{"compound": "aqueous [Ti(NH2OH)(H2O)5]³⁺", "system": "octahedral, doublet, ligand bound by 1 O on N, protonated at amine N; ligand, in any protonation state: hydroxylamine", "method": "B3LYP-D4/C-PCM with no outer waters", "bond length from Ti to the ligand's O on N [Å]": 1.918, "shortest Ti–OH2 bond length [Å]": 2.059, "longest Ti–water bond distance [Å]": 2.116}
{"compound": "clean W(110)", "system": "C atom (in C5H4; bonded to H and 2 C, and to W of the surface; one of 2 alike) of the adsorbed product of the step C5H5* → C5H4* + H* (earlier: Cp is adsorbed alone), 0.88 nm⁻² coverage", "method": "r2SCAN+rVV10", "remark": "the product may have lower forms", "bonded C–H distance [Å]": 1.08, "shortest C-C bond distance [Å]": 1.42, "longest C–C bond length [Å]": 1.44, "adsorbate–surface C–W bond length [Å]": 2.32, "height h above the top non-H atom of the adsorbate-free slab [Å]": 2.5}
{"compound": "hexagonal WC (tungsten carbide)", "space_group": "P-6m2, #187", "system": "unsupported 1.28-nm-thick nanosheet with (0001) faces, made, 9-atomic-layer slab, W termination on both surfaces, ordered H overlayer adsorbed on the upper one at a coverage of 6.8 atoms/nm², 300 K, current ∥ [11-20], atomic-sphere projection", "method": "DFT (r2SCAN)", "fraction of the ballistic conductance carried by layer 6 from the top (C) [%]": 0.4, "fraction of the ballistic conductance carried by layer 7 from the top (W) [%]": 9.5, "fraction of the ballistic conductance carried by layer 8 from the top (C) [%]": 2.9, "fraction of the ballistic conductance carried by layer 9 from the top (W) [%]": 26.6}
{"compound": "cubic RuTi", "space_group": "Pm-3m, #221", "system": "In diffusing by the vacancy mechanism, substituting for Ti, as a complex with a vacant Ti site", "method": "PBEsol on r2SCAN geometries", "remark": "not checked against measurements", "vacancy–solute binding energy, positive for attraction [eV]": -0.17}